At the LAK with a full core hole on r2SCAN geometries level, an O atom (of a hydroxyl; neighbours In at 2.13 Å (which has 6 O), Ga at 2.20 Å (5 O), In at 2.25 Å (5 O); H at 0.972 Å; 0.97 Å from the defect) at interstitial H (charge +1; as a hydroxyl; nearest metals In at 2.8 Å, Ga at 2.9 Å, In at 2.9 Å, In at 3.1 Å and In at 3.1 Å) in a-In-Ga-O (cation ratio In:Ga = 3:1) (1 eV broadening, energies calibrated against the measured ZnO peak) (remark: such values missed their lab check; a learned potential made the glass; includes a lasting rearrangement of the glass) shows a rising-edge energy at 0.25 Mb in the O K-edge absorption spectrum of 533.82 eV, a spectral centroid Ec of the oxygen K-edge absorption in the range 528 to 548 eV of 539.13 eV, an O K-edge XAS peak position (1st of 3 peaks) of 536.1 eV, an energy of the 2nd of 3 maxima in the oxygen K-edge X-ray absorption spectrum of 538.8 eV and an energy position of peak 3 of 3 in the O K-edge absorption spectrum of 541.8 eV. According to GGA-PBEsol, tetragonal LaPt2Ge2 in P4/nmm, #129 (r²SCAN geometry) has a vF (Fermi-surface average) of 5.14 ×10⁵ m/s. At the HSE level, Ca on In's site in zinc-blende InP in F-43m (remark: not checked against measurements) shows a most positive stable charge state of 0.00 e and a lowest stable net charge of -1 e. At the LAK on r2SCAN geometries level, an O atom (neighbours Zn at 1.93 Å (which has 4 O), In at 2.01 Å (3 O), In at 2.12 Å (5 O); 2.68 Å from the defect) at an O vacancy (charge +1; the missing O was bonded to 3 In and 1 Zn; nearest metals In at 1.6 Å, In at 2.0 Å, In at 2.8 Å, Zn at 2.8 Å and Zn at 3.3 Å) in amorphous InGaZnO4 of low density (5.24 g/cm³) (remark: a learned potential made the glass; this form is never the stable one in HSE06) shows a s contribution to the local spin moment in the PAW sphere of 0.005 electrons and an atomic p spin population (PAW sphere) of 0.093 electrons. At the LAK on r2SCAN geometries level, an O atom (bonded to 2 In and 1 Zn at 1.89 to 2.14 Å) in amorphous In-Ga-Zn oxide (In:Ga:Zn = 2:1:1) (defect-free, quenched sample 1) (remark: such values missed their lab check; a learned potential made the glass) shows a ¹⁷O quadrupole coupling constant (C_Q) of 4.17 MHz. According to PBEsol on r2SCAN geometries, a substitutional W atom (W_{Re}) in hexagonal rhenium in P63/mmc, #194 (remark: not checked against measurements) has an E_sol(W) vs. bulk W of 0.52 eV. According to HISS, O vacancy decorated with 2 H atoms near the amorphous Al2O3/amorphous InGaZn4O7 interface (z = 2.2 Å into amorphous InGaZn4O7, with z = 0 at interface 1) (remark: one site in one model; not checked against measurements) has a total energy gain from adding 2 free H atoms, charge state +1 throughout of 4.11 eV, a total energy gain from adding 2 free H atoms, charge state 0 throughout of 5.26 eV and an E_bind(2 H) referenced to free atoms, positive for binding, at EF = EC of a-InGaZn4O7 of 5.26 eV. At the ωB97M-V//ωB97X-D3(BJ) level, gaseous LuO⁻ (anion of: lutetium monoxide) shows a multiplicity of the most stable spin state of 1. At the RPBE level, C diffusion along the Σ5 (001) twist grain boundary in fcc Rh (remark: the same calculation in r2SCAN missed its lab check) shows an energy of C in the substitutional position above its ground-state configuration there of 1.00 eV and a relative energy of interstitial C, referenced to the most stable C state there of 0.00 eV. At the HSE06 + Boltzmann transport with a constant mean free path level, hexagonal YZnSn in P63/mmc, #194 (r²SCAN geometry) (remark: the same calculation in r2SCAN missed its lab check) shows a weak-field ordinary Hall coefficient at 295 K with the magnetic field along the a axis of -21.1 ×10⁻¹⁰ m³/C, a low-field ordinary Hall coefficient RH at 295 K for B ∥ c of 1.30 ×10⁻¹⁰ m³/C and a low-field ordinary Hall constant at 295 K, averaged over field directions (positive if hole-like) of -13.6 ×10⁻¹⁰ m³/C. According to binary-encounter-Bethe (BEB) theory on Hartree-Fock orbitals with an ωB97M-V threshold, gaseous ScMe3 (name: trimethylscandium) (remark: not checked against measurements; Hartree-Fock's electronic state may differ from DFT's) has a total electron-impact ionization cross section at 10 eV of 0.353 Å², a total electron-impact ionization cross section at 12 eV of 1.15 Å², a total electron-impact ionization cross section at 15 eV of 2.76 Å², a total electron-impact ionization cross section at 20 eV of 6.14 Å², a total electron-impact ionization cross section at 30 eV of 10.3 Å² and a total electron-impact ionization cross section at 50 eV of 13.4 Å². According to r2SCAN + a Boltzmann size-effect model, Al2Ti in Cmmm (averaged over orientations, single crystal with fully diffuse surfaces, with the a axis shorter than b) (remark: not checked against measurements; its bulk resistivity comes from a calculation that missed its lab check) has a line resistivity at 295 K (5 nm CD, aspect ratio 1) of 55.8 uOhm cm, a line resistivity at 295 K (10 nm CD, aspect ratio 1) of 36.1 uOhm cm, a line resistivity at 295 K (20 nm CD, aspect ratio 1) of 26.1 uOhm cm and a line resistivity at 295 K (50 nm CD, aspect ratio 1) of 20.3 uOhm cm.